Computed values

ZnSiP [Cm] / r²SCAN+rVV10 / average QTAIM atomic volume of Zn: 14.1 Å^3 / average QTAIM atomic volume of Si: 17.9 Å^3 / average QTAIM atomic volume of P: 24.5 Å^3
MoCrIr₂ [Pmm2] / r²SCAN / average QTAIM atomic volume of Mo: 12.4 Å^3 / average QTAIM atomic volume of Cr: 9.6 Å^3 / average QTAIM atomic volume of Ir: 17.4 Å^3
CuRu2(P2O7)2 [P-1] / r²SCAN / average QTAIM atomic volume of Cu: 16.6 Å^3 / average QTAIM atomic volume of Ru: 11.4 Å^3 / average QTAIM atomic volume of P: 2.8 Å^3 / average QTAIM atomic volume of O: 14.5 Å^3
Sr₄Pd₃P [Pmm2] / r²SCAN / average QTAIM atomic volume of Sr: 21.3 Å^3 / average QTAIM atomic volume of Pd: 33.9 Å^3 / average QTAIM atomic volume of P: 31.7 Å^3
LiMnNp₂O₈ [Cmmm] / r²SCAN+U / average QTAIM atomic volume of Li: 3.2 Å^3 / average QTAIM atomic volume of Mn: 8.1 Å^3 / average QTAIM atomic volume of Np: 14.2 Å^3 / average QTAIM atomic volume of O: 13.2 Å^3
La₆FeTe₂ [P6̄2m] / r²SCAN+rVV10 / average QTAIM atomic volume of La: 29.0 Å^3 / average QTAIM atomic volume of Fe: 27.4 Å^3 / average QTAIM atomic volume of Te: 37.8 Å^3
TiNiIrGa [F4̄3m] / r²SCAN / average QTAIM atomic volume of Ti: 9.0 Å^3 / average QTAIM atomic volume of Ni: 12.5 Å^3 / average QTAIM atomic volume of Ir: 20.9 Å^3 / average QTAIM atomic volume of Ga: 11.8 Å^3
Ba₂Pd₄ZnSb₃ [P4̄m2] / r²SCAN / average QTAIM atomic volume of Ba: 25.7 Å^3 / average QTAIM atomic volume of Pd: 22.5 Å^3 / average QTAIM atomic volume of Zn: 16.9 Å^3 / average QTAIM atomic volume of Sb: 26.0 Å^3
NaYbCl₄ [P2/c] / r²SCAN+rVV10 / average QTAIM atomic volume of Na: 9.1 Å^3 / average QTAIM atomic volume of Yb: 13.9 Å^3 / average QTAIM atomic volume of Cl: 33.1 Å^3
HfZr₄Cu [P4/mmm] / r²SCAN / average QTAIM atomic volume of Hf: 25.1 Å^3 / average QTAIM atomic volume of Zr: 20.5 Å^3 / average QTAIM atomic volume of Cu: 19.7 Å^3
V₅Si₃ [I4/mcm] / r²SCAN / average QTAIM atomic volume of V: 10.6 Å^3 / average QTAIM atomic volume of Si: 16.6 Å^3
RbYbP₄O₁₂ [P2₁/c] / r²SCAN / average QTAIM atomic volume of Rb: 26.7 Å^3 / average QTAIM atomic volume of Yb: 11.8 Å^3 / average QTAIM atomic volume of P: 2.9 Å^3 / average QTAIM atomic volume of O: 15.4 Å^3
K₃U₃VSe₈ [R3̄m] / r²SCAN+rVV10 / average QTAIM atomic volume of K: 21.9 Å^3 / average QTAIM atomic volume of U: 21.4 Å^3 / average QTAIM atomic volume of V: 12.9 Å^3 / average QTAIM atomic volume of Se: 37.1 Å^3
PtSbP [P2₁3] / r²SCAN / average QTAIM atomic volume of Pt: 20.0 Å^3 / average QTAIM atomic volume of Sb: 20.1 Å^3 / average QTAIM atomic volume of P: 17.2 Å^3
ScZr₂Rh₉ [P4/mmm] / r²SCAN / average QTAIM atomic volume of Sc: 9.3 Å^3 / average QTAIM atomic volume of Zr: 11.7 Å^3 / average QTAIM atomic volume of Rh: 16.4 Å^3
La₂Au₃GaAl₄ [P4̄m2] / r²SCAN / average QTAIM atomic volume of La: 22.4 Å^3 / average QTAIM atomic volume of Au: 33.2 Å^3 / average QTAIM atomic volume of Ga: 23.2 Å^3 / average QTAIM atomic volume of Al: 9.7 Å^3
Tm2Cu(SO4)2(TeO3)2 [P-1] / r²SCAN+U / average QTAIM atomic volume of Tm: 12.1 Å^3 / average QTAIM atomic volume of Cu: 8.8 Å^3 / average QTAIM atomic volume of Te: 17.7 Å^3 / average QTAIM atomic volume of S: 3.5 Å^3 / average QTAIM atomic volume of O: 14.1 Å^3
sternbergite (AgFe₂S₃) / r²SCAN / average QTAIM atomic volume of Ag: 20.9 Å^3 / average QTAIM atomic volume of Fe: 12.0 Å^3 / average QTAIM atomic volume of S: 26.2 Å^3
C₁₂H₂₂Co₅O₁₄ [P1̄] / r²SCAN+rVV10 / average QTAIM atomic volume of Co: 9.2 Å^3 / average QTAIM atomic volume of H: 5.9 Å^3 / average QTAIM atomic volume of C: 7.1 Å^3 / average QTAIM atomic volume of O: 14.1 Å^3
BaLaAl₂Ge₂ [P3̄m1] / r²SCAN / average QTAIM atomic volume of Ba: 29.4 Å^3 / average QTAIM atomic volume of La: 24.9 Å^3 / average QTAIM atomic volume of Al: 15.2 Å^3 / average QTAIM atomic volume of Ge: 35.5 Å^3
KTlZnI₄ [P2₁/m] / r²SCAN+rVV10 / average QTAIM atomic volume of K: 22.8 Å^3 / average QTAIM atomic volume of Tl: 33.4 Å^3 / average QTAIM atomic volume of Zn: 15.2 Å^3 / average QTAIM atomic volume of I: 50.7 Å^3
FeTi₅N₆ [C2/m] / r²SCAN / average QTAIM atomic volume of Fe: 8.4 Å^3 / average QTAIM atomic volume of Ti: 7.6 Å^3 / average QTAIM atomic volume of N: 11.2 Å^3
Pt₂AgIn [P4/mmm] / r²SCAN / average QTAIM atomic volume of Pt: 18.9 Å^3 / average QTAIM atomic volume of Ag: 14.9 Å^3 / average QTAIM atomic volume of In: 13.9 Å^3
Ni₁₂Ga₃Sn [P4/mmm] / r²SCAN / average QTAIM atomic volume of Ni: 11.3 Å^3 / average QTAIM atomic volume of Ga: 11.0 Å^3 / average QTAIM atomic volume of Sn: 14.4 Å^3
Ba₅Nb₂O₉(O₂) [C2/c] / r²SCAN / average QTAIM atomic volume of Ba: 23.2 Å^3 / average QTAIM atomic volume of Nb: 8.9 Å^3 / average QTAIM atomic volume of O: 14.4 Å^3
CaIn₂Sb₂ [R3̄m] / r²SCAN+rVV10 / average QTAIM atomic volume of Ca: 15.5 Å^3 / average QTAIM atomic volume of In: 28.9 Å^3 / average QTAIM atomic volume of Sb: 42.8 Å^3
ScZr₂Co₉ [R3̄m] / r²SCAN / average QTAIM atomic volume of Sc: 10.8 Å^3 / average QTAIM atomic volume of Zr: 13.7 Å^3 / average QTAIM atomic volume of Co: 13.6 Å^3
La₈CoNiRh₂ [Cmmm] / r²SCAN / average QTAIM atomic volume of La: 32.2 Å^3 / average QTAIM atomic volume of Co: 29.5 Å^3 / average QTAIM atomic volume of Ni: 31.2 Å^3 / average QTAIM atomic volume of Rh: 35.4 Å^3
La2CuGa3 [P-6m2] / r²SCAN / average QTAIM atomic volume of La: 24.1 Å^3 / average QTAIM atomic volume of Cu: 20.0 Å^3 / average QTAIM atomic volume of Ga: 23.8 Å^3
YNi₃Zn₉ [C2/m] / r²SCAN / average QTAIM atomic volume of Y: 15.1 Å^3 / average QTAIM atomic volume of Ni: 13.5 Å^3 / average QTAIM atomic volume of Zn: 14.1 Å^3
Ti₃VGe₂C₂ [P3m1] / r²SCAN / average QTAIM atomic volume of Ti: 9.2 Å^3 / average QTAIM atomic volume of V: 9.2 Å^3 / average QTAIM atomic volume of Ge: 20.6 Å^3 / average QTAIM atomic volume of C: 12.5 Å^3
Y₆BiSb₂As₃ [C2/m] / r²SCAN+rVV10 / average QTAIM atomic volume of Y: 16.3 Å^3 / average QTAIM atomic volume of Bi: 41.5 Å^3 / average QTAIM atomic volume of Sb: 40.7 Å^3 / average QTAIM atomic volume of As: 35.0 Å^3